Task: estimate the r2SCAN meta-GGA result for SnSi5 [#44].
Answer: lowest zone-centre optic mode frequency (negative when imaginary) 99.23 cm⁻¹, lattice thermal conductivity (κxx + κyy + κzz)/3 at room temperature 45.53 W/(m·K) and lattice thermal conductivity (κxx + κyy + κzz)/3 at room temperature with one isotope per element 49.63 W/(m·K)

Q: What does MACE-MPA-0 (machine-learned potential) give for CoAlSi [#11] (at 9 GPa)?
A: The lowest zone-centre optic mode frequency (negative when imaginary) is 177.2 cm⁻¹.

Task: estimate the DFT (PBEsol) result for Al2B3N5 [#44] (under biaxial strain of -1% in the (001) plane).
Answer: lowest zone-centre optic mode frequency (negative when imaginary) 240.4 cm⁻¹, lattice thermal conductivity (κxx + κyy + κzz)/3 at room temperature 117.6 W/(m·K) and lattice thermal conductivity (κxx + κyy + κzz)/3 at room temperature with one isotope per element 122.2 W/(m·K)

Task: estimate the r2SCAN meta-GGA result for Al3As2Sb [#119].
Answer: lowest zone-centre optic mode frequency (negative when imaginary) 77.51 cm⁻¹, lattice thermal conductivity (κxx + κyy + κzz)/3 at room temperature 47.63 W/(m·K), lattice thermal conductivity perpendicular to the c axis at room temperature 54.39 W/(m·K) and lattice thermal conductivity (κxx + κyy + κzz)/3 at room temperature with one isotope per element 48.56 W/(m·K)